Calculated properties

Crystal & Space group & System & Method & Remark & Result & measured \\
\hline
TiGaAl & I4$_{1}$/amd, No. 141 & Nb at the Ti position, site fraction 1/8 & PET-OMat-S (machine-learned potential) & - & substitution energy 0.42 eV & - \\
Ba$_{2}$SrFeO$_{6}$ & I4/m, No. 87 & - & PBEsol+DMFT & - & largest lasting moment of a d shell in the paramagnet 2.661 μB; largest instantaneous moment of a d shell 2.958 μB & - \\
Ca2Au2Zn & P4/mbm & (100) surface, 3.7 Å film & PBEsol+D3 & - & work function 2.84 eV & - \\
CaMg$_{8}$Al$_{4}$ & C2/m, No. 12 & neutral O in an interstitial position, calculated in a cell of 26 atoms & r²SCAN & - & largest shift of a host atom 0.138 Å & - \\
R-niobium pentoxide & C2/m, No. 12 & (010) face, 7.6 Å thick film & HSE03 & - & theoretical band gap 3.86 eV & bulk Nb2O5 (phase not stated): band gap = 3.48 eV \\
ScInN$_{2}$ & C2/c, No. 15 & C at the N position (next to 3 In and 3 Sc), site fraction 1/16 & r2SCAN+D3(BJ) & doubtful & net spin moment of the cell 0.996 μB & - \\
HgVO3 & P-1 & sheet, 2 layers & PET-OMat-S+D3(BJ) (machine-learned potential) & - & cleavage energy 0.75 J/m² & - \\
Cu$_{2}$HgSiTeS$_{3}$ & Cm, No. 8 & - & M08-HX & - & theoretical band gap 3.77 eV & - \\
Al$_{3}$GaSe$_{3}$S$_{2}$ & Cm, No. 8 & - & GGA-PBEsol & doubtful: the cell and its end members may not have kept one structure & energy of mixing from Al4Se3S2 and Ga4Se3S2 in the C2/m structure -14.01 meV/atom & - \\
ScAsS$_{3}$ & Pnma, No. 62 & Bi at the As position, site fraction 1/8 & r2SCAN+D3(BJ) & - & substitution energy -0.94 eV & - \\
InAlBi$_{2}$ & I$\bar{4}$2d, No. 122 & (110) face, 4.6 Å thick film & r²SCAN & - & surface energy 0.34 J/m² & - \\
MgY$_{2}$Sc & P4mm, No. 99 & - & r²SCAN & - & volume 28.5 Å³ per atom & - \\
Ti4Co3Pd & R-3m & (11-20) surface, 8.5 Å film & MACE-MPA-0 (machine-learned potential) & - & surface energy 1.64 J/m² & - \\
L10 AuCu & - & Co at the Cu position, site fraction 1/16 & optB88-vdW & doubtful: it includes the strain energy of another functional's geometry & substitution energy 0.85 eV & - \\
Co$_{2}$Ge$_{3}$ & C2/c, No. 15 & (010) face, 7.4 Å thick film & r²SCAN & - & density of states within about 0.2 eV of the Fermi level 0.421 states/eV per atom & - \\
MgScPtAu & F-43m & (110) surface, 6.9 Å film & r²SCAN & - & density of states within about 0.2 eV of the Fermi level 0.621 states/eV per atom & - \\
BaLa$_{2}$Zn$_{3}$ & P4/mmm, No. 123 & neutral Zn vacancy (14-fold site), 24-atom host supercell, chemical potentials taken from the elemental phases & GGA-PBEsol & - & formation energy 1.16 eV & - \\
Sr$_{2}$AuGa$_{4}$Ge$_{3}$ & P$\bar{4}$m2, No. 115 & neutral Xe in an interstitial position, 40-atom host supercell, chemical potentials taken from the elemental phases & r²SCAN & doubtful & formation energy 6.21 eV & - \\
ScIn$_{3}$GaN$_{5}$ & Imm2, No. 44 & (100) face, 3.4 Å thick film & HSE & doubtful: the cells may differ in a second way, such as a distortion that only some of them made, so their differences needn't come from the stated change & electron affinity 3.42 eV & - \\
AgZn2GaS4 & I-42m & (100) surface, 13.7 Å film & HSE & - & mean distance to the nearest neighbour 2.289 Å; distance between the film's outermost nuclei 14.03 Å; shortest distance between two atoms 2.180 Å & - \\
YAg$_{9}$Bi$_{2}$ & P$\bar{1}$, No. 2 & - & r²SCAN & - & lattice constant a 5.644 Å; lattice constant b 5.645 Å; lattice constant c 9.712 Å & - \\
Ba$_{2}$Ca$_{2}$PBiO & I4mm, No. 107 & neutral P vacancy, 35-atom host supercell, chemical potentials taken from the elemental phases & r²SCAN & - & formation energy 4.03 eV & - \\
TiRuCoGe & F-43m & neutral Ru vacancy, 32-atom cell & r²SCAN & - & mean outward shift of the defect site's first shell of neighbours -0.093 Å; largest shift of a host atom 0.117 Å & - \\
LaYInGa & F$\bar{4}$3m, No. 216 & (110) face, 10.5 Å thick film & r²SCAN & - & surface energy 0.92 J/m² & - \\
Ca2RhZn3 & P63/mmc & (10-10) surface, 9.2 Å film & r²SCAN & - & surface energy 0.78 J/m² & - \\
Sr2Ag6Sn & P-3m1 & (10-10) surface, 10.3 Å film & GGA-PBEsol & - & surface energy 0.75 J/m² & - \\
ZrAuZn$_{2}$ & Fm$\bar{3}$m, No. 225 & - & HSE & - & theoretical band gap 0.00 eV & - \\
Sc$_{4}$RuCu$_{2}$Ga & R$\bar{3}$m, No. 166 & neutral antisite Ga on the Sc sublattice (next to 4 Cu, 1 Ga, 3 Ru and 6 Sc), calculated in a cell of 32 atoms & r²SCAN & - & density of states within about 0.4 eV of the Fermi level 0.558 states/eV per atom & - \\
Zn$_{4}$SSe$_{3}$ & Cm, No. 8 & (010) face, 5.9 Å thick film & BEEF-vdW & doubtful: it includes the strain energy of another functional's geometry & surface energy 0.41 J/m² & - \\
Ga3Al4P6As & R3m & - & TPSS & - & theoretical widest gap near the Fermi level 1.179 eV; theoretical gap between filled and empty levels 1.179 eV & - \\
tetragonal palladium(II) fluoride & - & - & r²SCAN & - & lattice constant a 4.759 Å; lattice constant c 3.570 Å; density 5.932 g/cm³; mean distance to the nearest neighbour 2.035 Å; shortest distance between two atoms 2.035 Å & a = 4.931, c = 3.367 Å (rutile), density = 5.76 g/cm³ (tetragonal, 298 K) \\
SrPt$_{2}$CuGa & I$\bar{4}$m2, No. 119 & - & r²SCAN & - & volume 19.4 Å³ per atom & - \\